Calculated properties

Within r2SCAN+D4, trigonal As2Te (P-3m1, #164) is found to have a crystal density of 6.12 g/cm^3, a ΔE vs. competing phases of 53 meV atom⁻¹ and a density of states at the Fermi level of 0.05 per eV per atom.
orthorhombic ordered MgSe0.5S0.5 (Pna2_1, #33) was studied in DFT (r2SCAN), where its total magnetic moment per atom equals 0.00 μB/atom.
cubic Sr2Al3O6 (I-43m, #217) (gap: G0W0) was studied in the Bethe-Salpeter equation (on r2SCAN's bands, from G0W0's gap), with any spin-orbit correction, where its lowest bright exciton energy (incl. any SOC shift) equals 1.72 eV.
Within DFT (r2SCAN), orthorhombic ZrNbCN (Pnma, #62) is found to have a formation energy from the elements of -1.27 eV per atom.
cubic ordered CdTe0.75Se0.25 (P-43m, #215) was studied in G0W0@r2SCAN (with r2SCAN's spin-orbit coupling added), where its calculated min. direct gap (G0W0, incl. SOC) equals 1.39 eV and its calculated energy difference between the lowest direct and fundamental quasiparticle gaps (G₀W₀ including spin–orbit coupling) equals 0.00 eV.
Within DFT (r2SCAN), Mo3Al2Ge4 (C2) is found to have a crystal density of 7.77 g/cm^3, a ΔE vs. competing phases of 7 meV atom⁻¹ and a density of states at the Fermi level of 0.51 per eV per atom.
Within r2SCAN+U, NaCuO2 (Cmcm) (temperature: 300) is found to have a maximum directional κL at 300 K from the r2SCAN+U phonon Boltzmann transport equation of 33.10 W/(m·K), a κl,avg (300 K, isotopically pure, BTE, r²SCAN+U) of 15.03 W/(m·K), a four-phonon contribution to the total scattering rate of heat-carrying phonons at 300 K (BTE, r2SCAN+U) of 13.8 %, a thermal-conductivity-weighted median phonon mean free path Λ50 at 300 K (Boltzmann transport, r2SCAN with Hubbard U) of 16.9 nm, an a-axis lattice thermal conductivity κ_lat at 300 K (r2SCAN+U, phonon BTE) of 33.10 W/(m·K) and a r2SCAN+U phonon thermal conductivity in the b direction at 300 K from the Boltzmann transport equation of 5.01 W/(m·K).
B3 AlP (carriers: holes) was studied in full matrix elements in PBEsol, on HSE06's bands, where its μp (full-matrix-element calculation) equals 100 cm² V⁻¹ s⁻¹.
Y2Mn3Fe (R-3m) was studied in DFT (r2SCAN), where its crystal density equals 5.70 g/cm^3, its ΔE vs. competing phases equals 87 meV atom⁻¹, its cohesive energy of the solid equals 3.75 eV per atom and its density of states at the Fermi level equals 0.88 per eV per atom.
orthorhombic Sc4As3Te (Cmmm, #65) was studied in DFT (r2SCAN), where its total magnetic moment per atom equals 0.00 μB/atom.
Within DFT (r2SCAN), the (0001) trigonal Al2Ti6N9H2 surface (P-3m1, #164) is found to have a specific surface energy of 0.05 J/m^2.
Within DFT (r2SCAN), tetragonal ScHfCu (I4mm, #107) is found to have a B0 of 94 GPa.